First-principles data

r²SCAN+U predicts that RuCu₂Pb₂Sr₂O₈Cl in P4/mmm has a n(Ru 4d) per atom summed over filled states of 5.6, a VBM-referenced center of mass of the occupied Ru 4d partial DOS of -4.67 eV, a n(O 2p) per atom summed over filled states of 5.1, a VBM-referenced center of mass of the occupied O 2p partial DOS of -2.93 eV, a n(Cl 3p) per atom summed over filled states of 5.5 and a VBM-referenced center of mass of the occupied Cl 3p partial DOS of -2.28 eV.
r²SCAN+rVV10 predicts that C₈H₂₄O₄P₂S in P4₂/nmc has a n(O 2p) per atom summed over filled states of 5.0, a VBM-referenced center of mass of the occupied O 2p partial DOS of -2.16 eV, a n(S 3p) per atom summed over filled states of 1.2 and a VBM-referenced center of mass of the occupied S 3p partial DOS of -5.40 eV.
r²SCAN+U predicts that MoCsP₂O₇ in P2₁/c has a n(O 2p) per atom summed over filled states of 5.0 and a VBM-referenced center of mass of the occupied O 2p partial DOS of -4.24 eV.
r2SCAN gives Zn₂Pt₂Hf in Fddd a n(Hf 5d) per atom summed over filled states of 3.2, a normalized first moment of the occupied Hf 5d projected density of states about EF of -3.43 eV, a n(Pt 5d) per atom summed over filled states of 9.1, a normalized first moment of the occupied Pt 5d projected density of states about EF of -4.02 eV, a n(Zn 3d) per atom summed over filled states of 10 and a normalized first moment of the occupied Zn 3d projected density of states about EF of -7.73 eV.
r²SCAN+rVV10 gives C₁₁H₁₀N₂ in P1̄ a n(C 2p) per atom summed over filled states of 2.8, a VBM-referenced center of mass of the occupied C 2p partial DOS of -4.55 eV, a n(H 1s) per atom summed over filled states of 0.7, a VBM-referenced center of mass of the occupied H 1s partial DOS of -5.51 eV, a n(N 2p) per atom summed over filled states of 3.4 and a VBM-referenced center of mass of the occupied N 2p partial DOS of -5.11 eV.
r2SCAN gives PdSrN in P4₂/mmc a n(Pd 4d) per atom summed over filled states of 8.9, a normalized first moment of the occupied Pd 4d projected density of states about EF of -3.37 eV, a n(N 2p) per atom summed over filled states of 4.4 and a normalized first moment of the occupied N 2p projected density of states about EF of -3.52 eV.
r2SCAN predicts that Ni₉NbY₂ in P4/mmm has a n(Y 4d) per atom summed over filled states of 2.6, a normalized first moment of the occupied Y 4d projected density of states about EF of -2.66 eV, a n(Nb 4d) per atom summed over filled states of 4.4, a normalized first moment of the occupied Nb 4d projected density of states about EF of -3.42 eV, a n(Ni 3d) per atom summed over filled states of 8.9 and a normalized first moment of the occupied Ni 3d projected density of states about EF of -1.79 eV.
r²SCAN+U gives CoCr₂Ti₃P₆O₂₄ in P1 a n(Co 3d) per atom summed over filled states of 7.2, a VBM-referenced center of mass of the occupied Co 3d partial DOS of -3.27 eV, a n(Cr 3d) per atom summed over filled states of 4.3, a VBM-referenced center of mass of the occupied Cr 3d partial DOS of -2.00 eV, a n(Ti 3d) per atom summed over filled states of 1.9 and a VBM-referenced center of mass of the occupied Ti 3d partial DOS of -6.46 eV.
r²SCAN+rVV10 predicts that MgY₃La₄Te₈ in R3̄m has a n(La 5d) per atom summed over filled states of 2.3, a n(La 4f) per atom summed over filled states of 0.2, a normalized first moment of the occupied La 4f projected density of states about EF of -2.06 eV, a n(Y 4d) per atom summed over filled states of 2.2, a n(Te 5s) per atom summed over filled states of 1.6 and a normalized first moment of the occupied Te 5s projected density of states about EF of -12.55 eV.
r2SCAN predicts that Al₃MnNb₂ in P6₃/mmc has a n(Nb 4d) per atom summed over filled states of 4.3, a normalized first moment of the occupied Nb 4d projected density of states about EF of -1.93 eV, a n(Mn 3d) per atom summed over filled states of 5.7, a normalized first moment of the occupied Mn 3d projected density of states about EF of -2.64 eV, a n(Al 3p) per atom summed over filled states of 2.4 and a normalized first moment of the occupied Al 3p projected density of states about EF of -3.63 eV.
r²SCAN+rVV10 predicts that Tl₄SbBr₇ in C2/m has a n(Br 4p) per atom summed over filled states of 5.4 and a VBM-referenced center of mass of the occupied Br 4p partial DOS of -2.14 eV.
r2SCAN predicts that Pd4PtAu in P4/mmm has a n(Pd 4d) per atom summed over filled states of 9.3, a normalized first moment of the occupied Pd 4d projected density of states about EF of -2.48 eV, a n(Pt 5d) per atom summed over filled states of 8.9, a normalized first moment of the occupied Pt 5d projected density of states about EF of -3.17 eV, a n(Au 5d) per atom summed over filled states of 9.7 and a normalized first moment of the occupied Au 5d projected density of states about EF of -4.06 eV.
r2SCAN predicts that La2PtAg in P21/m has a n(La 5d) per atom summed over filled states of 2.2, a normalized first moment of the occupied La 5d projected density of states about EF of -2.11 eV, a n(La 4f) per atom summed over filled states of 0.2, a normalized first moment of the occupied La 4f projected density of states about EF of -2.16 eV, a n(Pt 5d) per atom summed over filled states of 8.9 and a normalized first moment of the occupied Pt 5d projected density of states about EF of -3.39 eV.
r2SCAN predicts that AgPt₉Hf₂ in P4/mmm has a n(Hf 5d) per atom summed over filled states of 2.9, a normalized first moment of the occupied Hf 5d projected density of states about EF of -3.83 eV, a n(Pt 5d) per atom summed over filled states of 9.0, a normalized first moment of the occupied Pt 5d projected density of states about EF of -3.40 eV, a n(Ag 4d) per atom summed over filled states of 9.8 and a normalized first moment of the occupied Ag 4d projected density of states about EF of -4.26 eV.
r²SCAN+rVV10 predicts that ZrU₂K₂S₆ in C2/m has a n(K 3p) per atom summed over filled states of 6.0, a normalized first moment of the occupied K 3p projected density of states about EF of -15.01 eV, a n(U 6d) per atom summed over filled states of 2.2, a n(U 5f) per atom summed over filled states of 3.0, a normalized first moment of the occupied U 5f projected density of states about EF of -0.79 eV and a n(Zr 4d) per atom summed over filled states of 2.6.
r2SCAN predicts that Ga₆ZnCa in P4/mmm has a n(Zn 3d) per atom summed over filled states of 9.9, a normalized first moment of the occupied Zn 3d projected density of states about EF of -8.13 eV, a n(Ga 4s) per atom summed over filled states of 1.1, a normalized first moment of the occupied Ga 4s projected density of states about EF of -6.77 eV, a n(Ga 4p) per atom summed over filled states of 2.3 and a normalized first moment of the occupied Ga 4p projected density of states about EF of -3.81 eV.
r2SCAN predicts that In₂Pd₄LaSr in P6̄m2 has a n(La 5d) per atom summed over filled states of 2.0, a normalized first moment of the occupied La 5d projected density of states about EF of -2.51 eV, a n(La 4f) per atom summed over filled states of 0.2, a normalized first moment of the occupied La 4f projected density of states about EF of -2.42 eV, a n(Pd 4d) per atom summed over filled states of 9.4 and a normalized first moment of the occupied Pd 4d projected density of states about EF of -2.99 eV.
r²SCAN+rVV10 gives C₂₆H₂₄CoN₁₀O₄S₄ in P1̄ a n(N 2p) per atom summed over filled states of 3.3, a VBM-referenced center of mass of the occupied N 2p partial DOS of -4.84 eV, a n(H 1s) per atom summed over filled states of 0.5, a VBM-referenced center of mass of the occupied H 1s partial DOS of -7.24 eV, a n(S 3p) per atom summed over filled states of 4.0 and a VBM-referenced center of mass of the occupied S 3p partial DOS of -3.87 eV.
r2SCAN predicts that CrMoB in Pnma has a n(Mo 4d) per atom summed over filled states of 5.1, a normalized first moment of the occupied Mo 4d projected density of states about EF of -3.47 eV, a n(Cr 3d) per atom summed over filled states of 5.1, a normalized first moment of the occupied Cr 3d projected density of states about EF of -2.79 eV, a n(B 2p) per atom summed over filled states of 2.5 and a normalized first moment of the occupied B 2p projected density of states about EF of -4.15 eV.
r²SCAN+rVV10 gives NaScSnCl6 in P-31c a n(Sc 3d) per atom summed over filled states of 1.5, a n(Sn 5s) per atom summed over filled states of 1.9, a VBM-referenced center of mass of the occupied Sn 5s partial DOS of -4.61 eV, a n(Sn 5p) per atom summed over filled states of 1.2, a n(Cl 3p) per atom summed over filled states of 5.5 and a VBM-referenced center of mass of the occupied Cl 3p partial DOS of -2.63 eV.
r²SCAN+U gives perovskite CrInO₃ a n(In 5s) per atom summed over filled states of 0.6, a VBM-referenced center of mass of the occupied In 5s partial DOS of -5.58 eV, a n(In 5p) per atom summed over filled states of 0.7, a VBM-referenced center of mass of the occupied In 5p partial DOS of -4.15 eV, a n(Cr 3d) per atom summed over filled states of 4.1 and a VBM-referenced center of mass of the occupied Cr 3d partial DOS of -2.14 eV.
r2SCAN gives Ca2Pt2AlSn3 in Cm a n(Sn 5p) per atom summed over filled states of 3.0 and a normalized first moment of the occupied Sn 5p projected density of states about EF of -3.37 eV.
r2SCAN gives GaZn₂La₅ in I4/mcm a n(La 5d) per atom summed over filled states of 2.3, a normalized first moment of the occupied La 5d projected density of states about EF of -1.19 eV, a n(La 4f) per atom summed over filled states of 0.1, a normalized first moment of the occupied La 4f projected density of states about EF of -0.73 eV, a n(Zn 3d) per atom summed over filled states of 9.9 and a normalized first moment of the occupied Zn 3d projected density of states about EF of -7.08 eV.
r2SCAN predicts that La3Pd12Sn in P4/mmm has a n(Sn 5s) per atom summed over filled states of 1.4, a normalized first moment of the occupied Sn 5s projected density of states about EF of -7.67 eV, a n(Sn 5p) per atom summed over filled states of 2.3 and a normalized first moment of the occupied Sn 5p projected density of states about EF of -4.42 eV.
r2SCAN predicts that La3Ni2Sn4 in C2/m has a n(Sn 5s) per atom summed over filled states of 1.4, a normalized first moment of the occupied Sn 5s projected density of states about EF of -7.38 eV, a n(Sn 5p) per atom summed over filled states of 2.8 and a normalized first moment of the occupied Sn 5p projected density of states about EF of -2.30 eV.
r2SCAN predicts that Bi₂Si₂O₇ in C2/m has a n(Bi 6s) per atom summed over filled states of 1.8, a VBM-referenced center of mass of the occupied Bi 6s partial DOS of -8.45 eV, a n(Bi 6p) per atom summed over filled states of 1.2, a VBM-referenced center of mass of the occupied Bi 6p partial DOS of -4.67 eV, a n(Si 3p) per atom summed over filled states of 0.9 and a VBM-referenced center of mass of the occupied Si 3p partial DOS of -5.03 eV.
r2SCAN predicts that NaMgCoH6 in F-43m has a n(Co 3d) per atom summed over filled states of 8.0, a VBM-referenced center of mass of the occupied Co 3d partial DOS of -0.73 eV, a n(H 1s) per atom summed over filled states of 1.4 and a VBM-referenced center of mass of the occupied H 1s partial DOS of -2.82 eV.
r2SCAN predicts that Sr5AuZn2 in I4/mcm has a n(Au 5d) per atom summed over filled states of 9.9, a normalized first moment of the occupied Au 5d projected density of states about EF of -4.45 eV, a n(Zn 3d) per atom summed over filled states of 10 and a normalized first moment of the occupied Zn 3d projected density of states about EF of -7.31 eV.
r2SCAN predicts that SnPdSr₂O₆ in P2₁/c has a n(Pd 4d) per atom summed over filled states of 7.9, a VBM-referenced center of mass of the occupied Pd 4d partial DOS of -3.64 eV, a n(Sn 5s) per atom summed over filled states of 0.6, a VBM-referenced center of mass of the occupied Sn 5s partial DOS of -7.08 eV, a n(Sn 5p) per atom summed over filled states of 0.9 and a VBM-referenced center of mass of the occupied Sn 5p partial DOS of -4.31 eV.
r2SCAN predicts that Nb₃HfSc₂N₆ in C2/m has a n(Sc 3d) per atom summed over filled states of 1.6, a normalized first moment of the occupied Sc 3d projected density of states about EF of -4.64 eV, a n(Hf 5d) per atom summed over filled states of 2.2, a normalized first moment of the occupied Hf 5d projected density of states about EF of -5.26 eV, a n(Nb 4d) per atom summed over filled states of 3.5 and a normalized first moment of the occupied Nb 4d projected density of states about EF of -4.05 eV.
r²SCAN+rVV10 gives RbSmGeSe4 in P212121 a n(Rb 4p) per atom summed over filled states of 6.0, a VBM-referenced center of mass of the occupied Rb 4p partial DOS of -10.55 eV, a n(Sm 5d) per atom summed over filled states of 1.8, a n(Ge 4s) per atom summed over filled states of 1.2, a VBM-referenced center of mass of the occupied Ge 4s partial DOS of -9.42 eV and a n(Ge 4p) per atom summed over filled states of 2.3.
r2SCAN predicts that InNi₂Lu₂ in Cmmm has a n(In 5s) per atom summed over filled states of 1.1, a normalized first moment of the occupied In 5s projected density of states about EF of -5.85 eV, a n(In 5p) per atom summed over filled states of 2.3 and a normalized first moment of the occupied In 5p projected density of states about EF of -2.36 eV.